First-principles data

HSE06 + Boltzmann transport with a constant mean free path gives Hf₂CuGe₄ in Cmcm, no. 63 (after r2SCAN structural relaxation, unit cell with c < a < b) (remark: the same calculation in r2SCAN missed its lab check; a component's sign depends on the scattering that is assumed; so anisotropic that a polycrystal's value can lie far from the mean) an ordinary Hall coefficient R0 at 295 K in a weak field parallel to a (negative for electron-like carriers) of 11.4 ×10⁻¹⁰ m³/C, a weak-field ordinary Hall coefficient at 295 K with the magnetic field along the b axis of 2.35 ×10⁻¹⁰ m³/C, an ordinary Hall coefficient R0 in the low-field limit (T = 295 K, H ∥ c, negative for electrons) of 10.9 ×10⁻¹⁰ m³/C and an orientation-averaged normal Hall coefficient at 295 K (low field, negative for n-type conduction) of 8.22 ×10⁻¹⁰ m³/C.
r2SCAN + Boltzmann transport with a constant mean free path predicts that LaMgGa in P6̄2m, no. 189 (after r2SCAN structural relaxation) (remark: this method missed its lab check; the bands' parts of the mean Hall coefficient nearly cancel, so unequal scattering could change even its sign; so anisotropic that a polycrystal's value can lie far from the mean) has an ordinary Hall coefficient R0 at 295 K in a weak field parallel to a (negative for electron-like carriers) of -110 ×10⁻¹⁰ m³/C, an ordinary Hall coefficient R0 in the low-field limit (T = 295 K, H ∥ c, negative for electrons) of 110 ×10⁻¹⁰ m³/C and an orientation-averaged normal Hall coefficient at 295 K (low field, negative for n-type conduction) of -36.6 ×10⁻¹⁰ m³/C.
r2SCAN + spin-orbit coupling + Boltzmann transport with a constant relaxation time predicts that B2 MgAu in Pm3̄m, no. 221 (after r2SCAN structural relaxation) (remark: the same calculation in r2SCAN missed its lab check on Hall coefficients for a constant mean free path) has an ordinary low-field Hall coefficient RH at 295 K (negative for electrons) of -0.486 ×10⁻¹⁰ m³/C.
PBEsol + Boltzmann transport with a constant relaxation time predicts that tetragonal TiH₂ (after r2SCAN structural relaxation) (remark: the same calculation in r2SCAN missed its lab check on Hall coefficients for a constant mean free path) has an ordinary Hall coefficient R0 at 295 K in a weak field parallel to a (negative for electron-like carriers) of -1.87 ×10⁻¹⁰ m³/C, an ordinary Hall coefficient R0 in the low-field limit (T = 295 K, H ∥ c, negative for electrons) of -5.60 ×10⁻¹⁰ m³/C and an orientation-averaged normal Hall coefficient at 295 K (low field, negative for n-type conduction) of -3.12 ×10⁻¹⁰ m³/C.
PBEsol + Boltzmann transport with a constant mean free path gives B33 ZrNi (r2SCAN cell and atomic positions, with b > c > a) (remark: the same calculation in r2SCAN missed its lab check; the lattice has imaginary phonons at 295 K in one or more functionals; a component's sign depends on the scattering that is assumed) an ordinary Hall coefficient R0 at 295 K in a weak field parallel to a (negative for electron-like carriers) of 0.474 ×10⁻¹⁰ m³/C, a weak-field ordinary Hall coefficient at 295 K with the magnetic field along the b axis of 0.693 ×10⁻¹⁰ m³/C, an ordinary Hall coefficient R0 in the low-field limit (T = 295 K, H ∥ c, negative for electrons) of -1.58 ×10⁻¹⁰ m³/C and an orientation-averaged normal Hall coefficient at 295 K (low field, negative for n-type conduction) of -0.138 ×10⁻¹⁰ m³/C.
HSE06 + Boltzmann transport with a constant relaxation time gives Mg₃Pt₂Al in Fd3̄m, no. 227 (after r2SCAN structural relaxation) (remark: the same calculation in r2SCAN missed its lab check on Hall coefficients for a constant mean free path) an ordinary low-field Hall coefficient RH at 295 K (negative for electrons) of -1.04 ×10⁻¹⁰ m³/C.
LAK + Boltzmann transport with a constant mean free path gives beta-Ni₃Sb in Fm3̄m, no. 225 (after r2SCAN structural relaxation) (remark: the same calculation in r2SCAN missed its lab check; the lattice has imaginary phonons at 295 K in one or more functionals) an ordinary low-field Hall coefficient RH at 295 K (negative for electrons) of 0.152 ×10⁻¹⁰ m³/C.
LAK + Boltzmann transport with a constant relaxation time gives HfCuSiAs in P4/nmm, no. 129 (after r2SCAN structural relaxation) (remark: the same calculation in r2SCAN missed its lab check on Hall coefficients for a constant mean free path; a component's sign depends on the scattering that is assumed; so anisotropic that a polycrystal's value can lie far from the mean) an ordinary Hall coefficient R0 at 295 K in a weak field parallel to a (negative for electron-like carriers) of -3.58 ×10⁻¹⁰ m³/C, an ordinary Hall coefficient R0 in the low-field limit (T = 295 K, H ∥ c, negative for electrons) of 4.42 ×10⁻¹⁰ m³/C and an orientation-averaged normal Hall coefficient at 295 K (low field, negative for n-type conduction) of -0.911 ×10⁻¹⁰ m³/C.
RPBE + Boltzmann transport with electron-phonon scattering predicts that Sc₂RuIn in P4/mmm, no. 123 (remark: the same calculation in r2SCAN missed its lab check on Hall coefficients for a constant mean free path) has an ordinary Hall coefficient R0 at 295 K in a weak field parallel to a (negative for electron-like carriers) of 3.13 ×10⁻¹⁰ m³/C, an ordinary Hall coefficient R0 in the low-field limit (T = 295 K, H ∥ c, negative for electrons) of 7.49 ×10⁻¹⁰ m³/C, an orientation-averaged normal Hall coefficient at 295 K (low field, negative for n-type conduction) of 4.58 ×10⁻¹⁰ m³/C and a Hall mobility μH limited by electron-phonon scattering (T = 295 K, from orientationally averaged quantities) of 32 cm²/(V s).
PBEsol + Boltzmann transport with a constant mean free path gives Ca₅Si₃ in I4/mcm, no. 140 (after r2SCAN structural relaxation) (remark: the same calculation in r2SCAN missed its lab check; the structure isn't fully relaxed; the mean Hall coefficient's sign depends on the scattering that is assumed) an ordinary Hall coefficient R0 at 295 K in a weak field parallel to a (negative for electron-like carriers) of 29.1 ×10⁻¹⁰ m³/C, an ordinary Hall coefficient R0 in the low-field limit (T = 295 K, H ∥ c, negative for electrons) of -33.3 ×10⁻¹⁰ m³/C and an orientation-averaged normal Hall coefficient at 295 K (low field, negative for n-type conduction) of 8.27 ×10⁻¹⁰ m³/C.
HSE06 + Boltzmann transport with a constant mean free path gives Lu₃Cu₃Ga₈ in Immm, no. 71 (r2SCAN-relaxed structure, a < b < c) (remark: the same calculation in r2SCAN missed its lab check; the mean Hall coefficient's sign depends on the scattering that is assumed) an ordinary Hall coefficient R0 at 295 K in a weak field parallel to a (negative for electron-like carriers) of -2.51 ×10⁻¹⁰ m³/C, a weak-field ordinary Hall coefficient at 295 K with the magnetic field along the b axis of -4.58 ×10⁻¹⁰ m³/C, an ordinary Hall coefficient R0 in the low-field limit (T = 295 K, H ∥ c, negative for electrons) of 2.83 ×10⁻¹⁰ m³/C and an orientation-averaged normal Hall coefficient at 295 K (low field, negative for n-type conduction) of -1.42 ×10⁻¹⁰ m³/C.
HSE06 + Boltzmann transport with a constant mean free path predicts that Sc3OsC4 in C2/m (r2SCAN structure, axes b < c < a) (remark: the same calculation in r2SCAN missed its lab check; may not be converged; so anisotropic that a polycrystal's value can lie far from the mean) has an orientation-averaged normal Hall coefficient at 295 K (low field, negative for n-type conduction) of 2.96 ×10⁻¹⁰ m³/C.
LAK + Boltzmann transport with a constant mean free path predicts that MnP-type PtGe in Pnma (r2SCAN structure, axes b < a < c) (remark: the same calculation in r2SCAN missed its lab check; the mean Hall coefficient's sign depends on the scattering that is assumed) has an ordinary Hall coefficient R0 at 295 K in a weak field parallel to a (negative for electron-like carriers) of 0.283 ×10⁻¹⁰ m³/C, a weak-field ordinary Hall coefficient at 295 K with the magnetic field along the b axis of -3.47 ×10⁻¹⁰ m³/C, an ordinary Hall coefficient R0 in the low-field limit (T = 295 K, H ∥ c, negative for electrons) of 0.274 ×10⁻¹⁰ m³/C and an orientation-averaged normal Hall coefficient at 295 K (low field, negative for n-type conduction) of -0.972 ×10⁻¹⁰ m³/C.
r2SCAN + spin-orbit coupling + Boltzmann transport with a constant mean free path gives Pd₅GaP in P4/mmm, no. 123 (after r2SCAN structural relaxation) (remark: the same calculation in r2SCAN missed its lab check; the lattice has imaginary phonons at 295 K in one or more functionals; the mean Hall coefficient's sign depends on the scattering that is assumed) an ordinary Hall coefficient R0 at 295 K in a weak field parallel to a (negative for electron-like carriers) of -3.09 ×10⁻¹⁰ m³/C, an ordinary Hall coefficient R0 in the low-field limit (T = 295 K, H ∥ c, negative for electrons) of -1.17 ×10⁻¹⁰ m³/C and an orientation-averaged normal Hall coefficient at 295 K (low field, negative for n-type conduction) of -2.45 ×10⁻¹⁰ m³/C.
HSE06 + Boltzmann transport with a constant mean free path predicts that PuNi3-type YIr₃ (after r2SCAN structural relaxation) (remark: the same calculation in r2SCAN missed its lab check) has an ordinary Hall coefficient R0 at 295 K in a weak field parallel to a (negative for electron-like carriers) of 1.41 ×10⁻¹⁰ m³/C, an ordinary Hall coefficient R0 in the low-field limit (T = 295 K, H ∥ c, negative for electrons) of 0.203 ×10⁻¹⁰ m³/C and an orientation-averaged normal Hall coefficient at 295 K (low field, negative for n-type conduction) of 1.01 ×10⁻¹⁰ m³/C.
r2SCAN + Boltzmann transport with electron-phonon scattering gives Heusler YAu₂In in Fm3̄m, no. 225 (remark: this method missed its lab check on Hall coefficients for a constant mean free path; may not be converged; the phonons aren't converged) an ordinary low-field Hall coefficient RH at 295 K (negative for electrons) of 0.201 ×10⁻¹⁰ m³/C and a phonon-limited Hall mobility μH at 295 K of 0.95 cm²/(V s).
HSE06 + Boltzmann transport with a constant relaxation time predicts that pyrite-type PtBi2 in Pa-3 (r2SCAN structure) (remark: the same calculation in r2SCAN missed its lab check on Hall coefficients for a constant mean free path; without dispersion, so weakly bound layers or chains may lie too far apart; the mean Hall coefficient's sign depends on the scattering that is assumed) has an ordinary low-field Hall coefficient RH at 295 K (negative for electrons) of -3.08 ×10⁻¹⁰ m³/C.
PBEsol + Boltzmann transport with a constant mean free path gives Ni2Ge in P63/mmc (r2SCAN structure) (remark: the same calculation in r2SCAN missed its lab check; the lattice has imaginary phonons at 295 K in one or more functionals) an ordinary Hall coefficient R0 at 295 K in a weak field parallel to a (negative for electron-like carriers) of 0.537 ×10⁻¹⁰ m³/C, an ordinary Hall coefficient R0 in the low-field limit (T = 295 K, H ∥ c, negative for electrons) of 0.767 ×10⁻¹⁰ m³/C and an orientation-averaged normal Hall coefficient at 295 K (low field, negative for n-type conduction) of 0.614 ×10⁻¹⁰ m³/C.
r2SCAN + Boltzmann transport with electron-phonon scattering predicts that W₂CoB₂ in Immm, no. 71 (cell setting with a < b < c) (remark: this method missed its lab check on Hall coefficients for a constant mean free path) has an ordinary Hall coefficient R0 at 295 K in a weak field parallel to a (negative for electron-like carriers) of 0.400 ×10⁻¹⁰ m³/C, a weak-field ordinary Hall coefficient at 295 K with the magnetic field along the b axis of -2.20 ×10⁻¹⁰ m³/C, an ordinary Hall coefficient R0 in the low-field limit (T = 295 K, H ∥ c, negative for electrons) of 1.07 ×10⁻¹⁰ m³/C, an orientation-averaged normal Hall coefficient at 295 K (low field, negative for n-type conduction) of -0.242 ×10⁻¹⁰ m³/C and a Hall mobility μH limited by electron-phonon scattering (T = 295 K, from orientationally averaged quantities) of 1.4 cm²/(V s).
r2SCAN + spin-orbit coupling + Boltzmann transport with a constant mean free path gives SrPd₂Si₂ in I4/mmm, no. 139 (after r2SCAN structural relaxation) (remark: the same calculation in r2SCAN missed its lab check; a component's sign depends on the scattering that is assumed) an ordinary Hall coefficient R0 at 295 K in a weak field parallel to a (negative for electron-like carriers) of 0.265 ×10⁻¹⁰ m³/C, an ordinary Hall coefficient R0 in the low-field limit (T = 295 K, H ∥ c, negative for electrons) of 0.575 ×10⁻¹⁰ m³/C and an orientation-averaged normal Hall coefficient at 295 K (low field, negative for n-type conduction) of 0.368 ×10⁻¹⁰ m³/C.
PBEsol + Boltzmann transport with a constant relaxation time gives Zr₃Cu₄Ge₂ in P6̄2m, no. 189 (after r2SCAN structural relaxation) (remark: the same calculation in r2SCAN missed its lab check on Hall coefficients for a constant mean free path) an ordinary Hall coefficient R0 at 295 K in a weak field parallel to a (negative for electron-like carriers) of -1.69 ×10⁻¹⁰ m³/C, an ordinary Hall coefficient R0 in the low-field limit (T = 295 K, H ∥ c, negative for electrons) of 2.22 ×10⁻¹⁰ m³/C and an orientation-averaged normal Hall coefficient at 295 K (low field, negative for n-type conduction) of -0.384 ×10⁻¹⁰ m³/C.
HSE06 + Boltzmann transport with a constant mean free path gives Pd₅InSe in P4/mmm, no. 123 (after r2SCAN structural relaxation) (remark: the same calculation in r2SCAN missed its lab check) an ordinary Hall coefficient R0 at 295 K in a weak field parallel to a (negative for electron-like carriers) of -9.08 ×10⁻¹⁰ m³/C, an ordinary Hall coefficient R0 in the low-field limit (T = 295 K, H ∥ c, negative for electrons) of 0.740 ×10⁻¹⁰ m³/C and an orientation-averaged normal Hall coefficient at 295 K (low field, negative for n-type conduction) of -5.81 ×10⁻¹⁰ m³/C.
LAK + Boltzmann transport with a constant mean free path predicts that LaIn₃ in Pm3̄m, no. 221 (after r2SCAN structural relaxation) (remark: the same calculation in r2SCAN missed its lab check; the mean Hall coefficient's sign depends on the scattering that is assumed) has an ordinary low-field Hall coefficient RH at 295 K (negative for electrons) of -0.697 ×10⁻¹⁰ m³/C.
LAK + Boltzmann transport with a constant relaxation time predicts that TaNiP2 in Pnma (r2SCAN structure, axes b < a < c) (remark: the same calculation in r2SCAN missed its lab check on Hall coefficients for a constant mean free path) has an ordinary Hall coefficient R0 at 295 K in a weak field parallel to a (negative for electron-like carriers) of 10.4 ×10⁻¹⁰ m³/C, a weak-field ordinary Hall coefficient at 295 K with the magnetic field along the b axis of 3.18 ×10⁻¹⁰ m³/C, an ordinary Hall coefficient R0 in the low-field limit (T = 295 K, H ∥ c, negative for electrons) of 0.475 ×10⁻¹⁰ m³/C and an orientation-averaged normal Hall coefficient at 295 K (low field, negative for n-type conduction) of 4.69 ×10⁻¹⁰ m³/C.